Simulation summary

r²SCAN+rVV10 gives the restructured bare (0001) surface of β-Si3N4 following adsorption of 4.0 chlorine atoms per square nanometer (1.50 nm² cell) (remark: a rebuilt layer, which a real surface needn't reach) a mean Bader charge before the modification (surface Si bonded to 1 Cl of the added atoms) of 3.11 e, a mean Bader charge after the modification (surface Si bonded to 1 Cl of the added atoms) of 3.16 e, a mean length of the intact back bonds to N before the modification (surface Si bonded to 1 Cl of the added atoms) of 1.722 Å and a mean length of the intact back bonds to N after the modification (surface Si bonded to 1 Cl of the added atoms) of 1.723 Å.
rev-vdW-DF2 on r²SCAN+rVV10 geometries gives the reaction Si-C + HCl → Si-Cl + H-C of one molecule with one Si-C bond in Si46N32C26H28 model of a-SiCN:H at 21 at% H (at one 1.96 Å bond picked for a low transition state and as typical, with the attacked Si bonded to 2 N and 2 C, and the leaving C to 1 H and 3 Si at angles of 106°, 114° and 120° to the bond) (remark: the same calculation in r2SCAN+rVV10 missed its lab check on reaction energies; the glass is a bond-switching model; this glass's gap and easiest reactions may be those of defects) a reaction energy (from the free gas and the empty glass, negative if favourable) of -1.01 eV.
r²SCAN on PBEsol geometries gives a random distribution of Pt on the Ti sublattice of orthorhombic titanium disilicide (TiSi2) (Fddd, orthorhombic) (11.9 per 100 lattice sites, or 36% of the Ti sites) (remark: many defects may have changed form on relaxing; a cell changed shape, which a film might not allow) a density of states at the Fermi level of 0.31 states/(eV atom).
RPBE on r²SCAN geometries gives vacancy-mediated Cd diffusion in cubic nickel monoaluminide (NiAl) (Pm-3m, cubic) (on Ni's site, paired with a vacancy of Ni) (remark: not checked against measurements; an upper bound; activation energies built on it missed their lab check) a migration barrier (in all three dimensions) of 2.41 eV and a top of the highest hop in which the guest moves (above the lowest guest-vacancy pair) of 1.09 eV.
r²SCAN+rVV10 predicts that the initially clean (10-10) surface of GaN after 2.0 N per nm² have each been replaced by 3 Br (0.99 nm² cell) has a highest occupied level of the slab's upper half (relative to vacuum) of -6.82 eV and a lowest unoccupied level of the slab's upper half (relative to vacuum) of -4.07 eV.
DFT-HSE06 gives O_i near SiO2/4H-SiC on the polar (0001) and (0001̄) faces (model 3) (5.6 Å into the 4H-SiC from interface 1, the Si face, (0001), of 4H-SiC against SiO2, bonded to 1 C + 2 Si at charge +2, bonded to 4 Si at charge -2) (remark: one site in one model; its depth differs with its charge; this method missed its lab check) an isotropic C-13 hyperfine coupling of the atom with the most spin (charge state +1) of 81.8 MHz.
ωB97X-D3(BJ) gives the reactant complex of the gas-phase ligand exchange Hf(CH3)2I2 + Al(CH3)3 → Hf(CH3)3I + Al(CH3)2I (singlet) an entropy at 298 K and 1 bar relative to the separated reactants of -208.3 J/(mol K), a Hf-Al distance (additional bond between the two reactants) of 2.64 Å, a Hf-Al Mayer bond order (additional bond between the two reactants) of 0.29, a Hf-C distance (additional bond between the two reactants) of 2.56 Å, a Hf-C Mayer bond order (additional bond between the two reactants) of 0.45 and a C-Al distance (additional bond between the two reactants) of 2.03 Å.
PBEsol on HSE06 geometries predicts that a Re substitutional on Al (ReAl) in sapphire (aluminum oxide) (charge -1, spin 1/2, about C1 symmetry) has a net spin on all the Al atoms of 0.03 electrons, a net spin on all the O atoms of 0.23 electrons and a net spin on all the Re atoms of 0.74 electrons.
r²SCAN+rVV10 predicts that the reaction Ge2H5* → GeH2* + GeH3* (decomposition of an adsorbed fragment; the group's GeH3 moves to a surface Si atom that is three or more bonds from its site, and its Ge atom bonds to a surface Ge atom that is two bonds from its site) at the two atoms of one dimer (Si-Ge2H5 and Si-H) on otherwise clean Si0.5Ge0.5(001)-(2×1) strained to the Si lattice constant (−2.0%) (2.36 nm² cell) (remark: a bare dimer is flat rather than buckled in some state; one random arrangement of the alloy; other bonds change too; the surface rearranged as it relaxed) has a zero-point correction to the activation barrier (from the start of the path) of -0.07 eV.
harmonic transition-state theory on rev-vdW-DF2 predicts that SiClN(CH3)2* → N(CH3)2* + SiCl* on Co/Si-terminated CoSi2(110) (remark: this method missed its lab check on barriers) has a log10 of the forward rate constant in s⁻¹ (200 °C) of 8.4, a log10 of the forward rate constant in s⁻¹ (300 °C) of 9.3, a log10 of the forward rate constant in s⁻¹ (400 °C) of 9.9 and a log10 of the backward rate constant in s⁻¹ (300 °C, per site at unit coverages) of 3.2.
DFT-r2SCAN predicts that a Zn atom (bonded to 3 O; to 4 O without the defect; 1.65 Å from the defect) at an O vacancy (charge 0; the missing O was bonded to 1 In and 3 Zn; nearest metals Zn at 1.5 Å, Zn at 1.6 Å, Zn at 1.6 Å, In at 2.4 Å and Zn at 3.6 Å) in amorphous oxide with a metal composition of In:Ga:Zn = 1:1:4 (remark: such values missed their lab check; a learned potential made the glass) has a quadrupole coupling C_Q of ⁶⁷Zn of -22.9 MHz and a field-gradient asymmetry η of 0.83.
DFT-PBEsol predicts that the band of the bend of CH bonded to two C and Ru (mixed with the C-C stretch of CH bonded to two C and Ru; the 4th highest in wavenumber of 6 such; 2 modes per cell) at the reacting site after the step RuCp2 → Ru(C5H5)* + C5H5* on bare Ir(111) surface (1.0 nm² cell) (remark: such values missed their lab check in r2SCAN+rVV10; the product may have lower forms) has a harmonic wavenumber (intensity-weighted mean) of 992 cm-1.
DFT-r2SCAN predicts that a Ga atom (bonded to 4 O; 3.57 Å from the defect) (the lower in coupling of 2 such) at an O vacancy (charge 0; the missing O was bonded to 2 In and 1 Zn; nearest metals In at 1.7 Å, In at 1.9 Å, Zn at 2.0 Å, Zn at 2.9 Å and Ga at 3.6 Å) in amorphous oxide with a metal composition of In:Ga:Zn = 2:1:2 (remark: such values missed their lab check; a learned potential made the glass) has a quadrupole coupling C_Q of ⁷¹Ga of -16.4 MHz and a field-gradient asymmetry η of 0.85.
LC-ωPBE-D3(BJ)/SMD//B3LYP-D4 predicts that OH⁻-mediated Ge–O bond scission in the GeO2 model cluster Ge(OH)3-OGe(OH)3 in water (1 further explicit water, etchant at 1 mol/L, associative path) (remark: this method missed its lab check; with so few waters the separated reactants lie too high, so the etchant seems too reactive) has a Gibbs energy of the reactant complex relative to the separated reactants (25 °C) of -45.1 kJ/mol, a Gibbs energy of the first transition state relative to the separated reactants (Ge-O forms and H transfer, 25 °C) of -24.0 kJ/mol, a Gibbs energy of the intermediate relative to the separated reactants (adduct, 25 °C) of -51.7 kJ/mol, a Gibbs energy of the second transition state relative to the separated reactants (Ge-O breaks, 25 °C) of -15.7 kJ/mol and a Gibbs energy of the product complex relative to the separated reactants (25 °C) of -44.4 kJ/mol.
transition-state theory on ωB97M-V//r²SCAN+rVV10 predicts that the reaction H(g) + Cl* → HCl(g) (abstraction by a radical) at a surface C atom on diamond(001)-2x1, H-covered except at the site (a neighbouring C bears H, 1.01 nm² cell) (remark: r2SCAN+rVV10 missed its lab check on barriers) has a log10 of the rate of crossing the barrier in s⁻¹ (from the gas at 1 Torr, per free site, 700 °C) of 4.1, a log10 of the rate of crossing the barrier in s⁻¹ (from the gas at 1 Torr, per free site, 900 °C) of 4.4 and a log10 of the rate of crossing the barrier in s⁻¹ (from the gas at 1 Torr, per free site, 1100 °C) of 4.6.
r²SCAN on HSE06 geometries predicts that a Ti substitutional on Zr next to an O-site vacancy (TiZr–VO) in baddeleyite (zirconium dioxide) (charge +1, spin 1/2, on the O site with 3 Zr at a mean 2.09 Å, about C1 symmetry, nucleus: O with 2 Zr at 2.00 to 2.12 Å and 1 Ti at 2.11 Å, 2.11 Å from the atom with the most spin) has a net spin on the atom (in its Voronoi cell) of 0.020 electrons.
HSE06-D3(BJ)//r²SCAN+rVV10 with a CCSD(T) cluster correction gives the etch step (*Si)3Si(CH3) + HCl(g) → (*Si)2SiCl(CH3) + *SiH (HCl breaking the Si-Si back bond) on Si(111), with one H on each top Si atom (1.15 nm² cell) (remark: not checked against measurements) an adsorption energy before reaction (negative if bound) of -0.15 eV and a reaction energy (from the separated reactants to the product) of 0.28 eV.
rev-vdW-DF2 gives decomposition of adsorbed Pt(CH3)(CO)2 to adsorbed Pt(CO)2 and adsorbed CH3 on the Pt(111) surface (remark: this method puts whole depositions too far uphill; a ligand is bound by another atom than usual) a reaction energy (each species adsorbed separately) of -0.15 eV.
PBEsol ΔSCF on r²SCAN+rVV10 geometries predicts that a C atom (bonded to 3 H and C) of intact adsorbed EtCOOH on bare monoclinic HfO2(-111) (coverage 0.76 per nm²) (remark: not checked against measurements; at best metastable, as a reacted form is lower; a bond of the surface opens) has a core-level C 1s binding-energy shift (relative to C bonded to 3 H and C in gaseous EtCOOH) of -1.11 eV.
ωB97M-V/SMD//B3LYP-D4 gives the fifth transition state in the aqueous cleavage of the Si-O bond of SiF3-OGa(OH)2(H2O) (a cluster model of a silicate of Ga) by HF2⁻ (3 further explicit waters, etchant at 1 mol/L, associative path; at this point: Si-O breaks) a Si-O Wiberg bond order (bond to the leaving group) of 0.04, an intrinsic atomic orbital charge on the central Si of 2.08 e and an intrinsic atomic orbital charge on the leaving O of -0.71 e.
optB88-vdW//rev-vdW-DF2 gives Mo((CH3)3CN)2Cl2* → Mo(CH3C(CH2)(CH3)N)((CH3)3CN)Cl2* + H* on Mo(110) with 14.3 Zn nm⁻² preadsorbed (1.75 nm² cell) (remark: the same calculation in rev-vdW-DF2 missed its lab check on clean surfaces' barriers; an adsorbed state may be short-lived) an activation barrier from the adsorbed reactant of 1.79 eV.
r²SCAN+rVV10 gives an isolated B adatom on Fe(100) (remark: not checked against measurements) an adsorption energy from the free atom (negative if bound) of -6.688 eV.
DFT-r2SCAN predicts that a Ga atom (bonded to 5 O; 3.22 Å from the defect) at interstitial H (charge -1; as H on metal; nearest metals Ga at 1.6 Å, Ga at 1.8 Å, Ga at 2.9 Å, Ga at 3.1 Å and In at 3.2 Å) in amorphous oxide of In and Ga in the atomic ratio 1:2 (remark: not checked against measurements; a learned potential made the glass; usually not the lowest form at this charge; includes a lasting rearrangement of the glass; without the cell's charged background, about 0.2 eV higher per unit of positive charge; with the core hole its sign may differ) has an initial-state Ga 1s binding-energy shift (relative to its element's mean in the defect-free film) of -0.65 eV and an initial-state Ga 1s binding-energy shift (relative to the same atom without the defect) of -0.19 eV.
DFT-r2SCAN gives Ga-on-As substitution close to the Al2O3/In0.5Ga0.5As(001) interface, In0.5Ga0.5As cation-terminated (5.0 Å into the In0.5Ga0.5As from interface 1, the upper cation-terminated (001) face of In0.5Ga0.5As against Al2O3, at a site bonded to 2 Ga + 2 In, Fermi level at the VBM of In0.5Ga0.5As, against α-Ga and grey As) (remark: one site in one model; not checked against measurements) a formation energy (charge 0) of 2.05 eV, a formation energy (charge -1) of 2.26 eV and a formation energy (charge -2) of 2.83 eV.